Computed values

Si₂N₂O(010) [Cmc2₁] deposited on BaSnO₃(100) [Pm3̄m] by r2SCAN+rVV10 with HSE06 band edges → valence band offset (Si₂N₂O relative to BaSnO₃) 0.822 eV, conduction band offset (Si₂N₂O relative to BaSnO₃) 4.89 eV
Mg₂Ru₂Si (space group C2/c, #15) by r²SCAN → heat of formation -0.2 eV atom⁻¹
Ge/GaSb₀.₃₁₂₅As₀.₆₈₇₅ heterojunction on GaAs₀.₇₅Sb₀.₂₅(110) by HSE06 + SOC → valence band offset (Ge relative to GaSb0.3125As0.6875) 0.308 eV, calculated band gap E_g of Ge 0.312 eV, calculated band gap E_g of GaSb0.3125As0.6875 0.848 eV
KCl(100) [Fm3̄m] deposited on Na₂S(110) [Fm3̄m] by r2SCAN+rVV10 with HSE06 band edges → valence band offset (KCl relative to Na₂S) -2.43 eV, conduction band offset (KCl relative to Na₂S) 0.577 eV
MgCl₂(0001) [P3̄m1] deposited on TeO₃(0001) [R3̄c] by r2SCAN+rVV10 with HSE06 band edges → valence band offset (MgCl₂ relative to TeO₃) 2.00 eV, conduction band offset (MgCl₂ relative to TeO₃) 5.86 eV
film of CoB(110) [Pnma] on Ba₂SnO₄(001) [I4/mmm] by r2SCAN+rVV10 with HSE06 band edges (remark: this method failed a lab check: a barrier's change between two metals on one substrate) → n-type barrier height 1.31 eV, p-type barrier height 3.12 eV
monolayer WSe2 on Sc(10-10) by r2SCAN+rVV10 (remark: the sheet didn't stay whole) → W_ad (unrelaxed) 2.35 J/m2, monolayer–substrate separation 2.01 Å, contact work function 3.68 eV, vacuum level shift on adding the 2D layer 0.624 eV
MgF₂(110) [P4₂/mnm]/Ba₂ZnN₂(110) [I4/mmm] by r2SCAN+rVV10 → work of separation (WoS) 0.431 J/m2, minimum interfacial distance 2.93 Å, interface dipole 0.128 eV
Ca₂MgCdZr₂Ti₂O₁₂ (space group P4₂, #77) by r²SCAN → bulk modulus K 186 GPa
β-Ga₁.₇₅In₀.₂₅O₃/β-Al₀.₅In₀.₂₅Ga₁.₂₅O₃ heterojunction on β-Al₀.₅In₀.₂₅Ga₁.₂₅O₃(010) by a dielectric-dependent hybrid + SOC → conduction band offset (β-Al0.5In0.25Ga1.25O3 relative to β-Ga1.75In0.25O3) 0.440 eV, calculated band gap E_g of β-Ga1.75In0.25O3 4.82 eV, calculated band gap E_g of β-Al₀.₅In₀.₂₅Ga₁.₂₅O₃ 5.13 eV
Ia-3 In2O3(100) on Pbca HfO2(001) by r2SCAN+rVV10 → work of separation (WoS) 1.76 J/m2, minimum interfacial distance 2.04 Å, interface dipole -0.268 eV
InP(110) [F4̄3m] deposited on Cu₃NbSe₄(110) [P4̄3m] by r2SCAN+rVV10 with HSE06 band edges → valence band offset (InP relative to Cu₃NbSe₄) 0.0384 eV, conduction band offset (InP relative to Cu₃NbSe₄) -0.728 eV
CaF₂(110) [Fm3̄m] deposited on KCl(110) [Fm3̄m] by r2SCAN+rVV10 with HSE06 band edges → valence band offset (CaF₂ relative to KCl) -2.16 eV, conduction band offset (CaF₂ relative to KCl) 0.740 eV
NbN(101̄1) [P6̄m2]/AlGaN₂(010) [Pmc2₁] [wurtzite (10-10)] by r2SCAN+rVV10 (remark: this method failed a lab check: work of separation) → work of separation (WoS) 2.80 J/m2
Hf₃Si₂/InAlAs₂(110) interface by r2SCAN with HSE06 band edges (remark: this method failed a lab check: a barrier's change between two contacts on one III–V crystal; this method failed a lab check: a barrier's change between two nitrides or other such compounds on Si or Ge) → n-type barrier height 0.781 eV, p-type barrier height 0.579 eV
K₂O(111) [Fm3̄m] deposited on Sr₂TiO₄(001) [I4/mmm] by r2SCAN+rVV10 with HSE06 band edges → valence band offset (K₂O relative to Sr₂TiO₄) 1.19 eV, conduction band offset (K₂O relative to Sr₂TiO₄) 0.875 eV
SrPd₂(100) [Fd3̄m]/Cu₃NbSe₄(100) [P4̄3m] by r2SCAN+rVV10 (remark: this method failed a lab check: work of separation) → work of separation (WoS) 1.45 J/m2
B2 YRh (space group Pm3̄m, #221) by r²SCAN → theoretical density 7.99 g/cm^3, signed distance to the hull of all other phases (positive above) -81 meV atom⁻¹, cohesive energy per atom 5.65 eV atom⁻¹, total density of states (TDOS) at E_F 0.44 per eV per atom
ZnS(110) [F4̄3m]/CsICl₂(011̄2) [R3̄m] by r2SCAN+rVV10 → work of separation (WoS) 0.386 J/m2, minimum interfacial distance 2.47 Å, interface dipole 0.658 eV
P42/mnm TiO2(100) on Imm2 SrSi6N8(100) by r2SCAN+rVV10 with HSE06 band edges → valence band offset (TiO₂ relative to SrSi₆N₈) -1.67 eV, conduction band offset (TiO₂ relative to SrSi₆N₈) -2.74 eV
YF₃(010) [Pnma] deposited on SrSe(100) [Fm3̄m] by r2SCAN+rVV10 with HSE06 band edges → valence band offset (YF₃ relative to SrSe) -5.67 eV, conduction band offset (YF₃ relative to SrSe) 1.70 eV
R-3m Sr3P2O8(01-12) on Pnma CaTiO3(100) by r2SCAN+rVV10 with HSE06 band edges → valence band offset (Sr₃P₂O₈ relative to CaTiO₃) 0.245 eV, conduction band offset (Sr₃P₂O₈ relative to CaTiO₃) 3.85 eV
Au(111) [Fm3̄m]/BAs(111)B [F4̄3m], lattice match 2 by r2SCAN+rVV10 (remark: this method failed a lab check: work of separation) → work of separation (WoS) 1.77 J/m2
BiPt on amorphous HfSiO4 by r²SCAN (remark: a learned potential made the glass) → workfunction of the detached gate metal 3.90 eV, W_sep (unrelaxed) 0.145 J/m2